DFT results

HSE06+D3(BJ) gives alpha-As2Te3 (space group C2/m) (-4.5% uniaxial strain along [001]) a calculated band gap of 0.47 eV. Measurements on unstrained As2Te3 (monoclinic, C2/m) find a band gap of 1.0 eV (0 K).
r2SCAN+D3(BJ) gives ScSi2 (space group P2_1/m) (on the lattice of TiSi2) a calculated band gap of 0.00 eV.